compound & space group & case & functional & remark & result & expt. \\
\hline
C15b MgLuNi$_{4}$ & - & - & PET-OMat-S (machine-learned potential) & - & bulk elastic modulus 132 GPa & - \\
palladium monosilicide & C2/m, #12 & - & N12 & - & density of states N(E) averaged over approximately E$_{F}$ ± 0.2 eV 0.270 states/eV per atom & - \\
C$_{34}$H$_{30}$N$_{4}$S$_{2}$ & P$\bar{1}$, #2 & at 2 GPa & r²SCAN+D3(BJ) & - & maximum distance from H to its first-shell neighbors 1.095 angstrom; volume change -11.24 % & - \\
Zr$_{4}$AlCN$_{4}$ & Imm2, #44 & - & N12 & - & density of states N(E) averaged over approximately E$_{F}$ ± 0.2 eV 0.239 states/eV per atom & - \\
MnIr$_{3}$ & I4/mmm, #139 & spins 120° spiral & HSE06 hybrid DFT & - & density of states N(E) averaged over approximately E$_{F}$ ± 0.4 eV 0.519 states/eV per atom; maximum spin magnetic moment on a single atom 3.931 μB & - \\
Cs2SnCl2At2 & I4/mmm & - & WC & doubtful: it includes the strain energy of another functional's geometry & enthalpy of formation -1.39 eV atom⁻¹ & - \\
Cs2CrClBr5 & I4mm & spins alternating (101) planes & HSEsol & - & net spin moment 0.00 μB per atom & - \\
CS$_{14}$ & R$\bar{3}$m, #166 & at 6 GPa & HSE06+D3(BJ) & without LO-TO splitting & highest-frequency Γ mode without LO–TO splitting 1566 1/cm & - \\
InGa$_{4}$Sb$_{5}$ & Cm, #8 & - & HSE06 hybrid DFT & - & calculated band gap E$_{g}$ 0.57 eV & - \\
YFeB & P4/nmm & +3% biaxial strain in the (001) plane & r²SCAN+rVV10 & doubtful: it relaxed to a cell whose proportions differ from the given one's by over 8% & density of states N(E) averaged over approximately E$_{F}$ ± 0.2 eV 0.637 states/eV per atom; DOS spin polarization near E$_{F}$ -30.57 %; maximum spin magnetic moment on a single atom 1.729 μB; E$_{strain}$ 17.65 meV atom⁻¹; average of the two in-plane principal stresses (tension taken as positive) 6.185 GPa & - \\
α-PbO2-type titanium dioxide & - & - & r2SCAN meta-GGA & - & enthalpy of formation -3.36 eV atom⁻¹ & TiO2 (TiO2 type): formation enthalpy = -945 kJ/mol, or -3.26 eV/atom \\
Co$_{3}$Al$_{2}$Se$_{6}$ & R3, #146 & spins 120° order & HSE06 hybrid DFT & - & net spin moment 0.00 μB per atom & - \\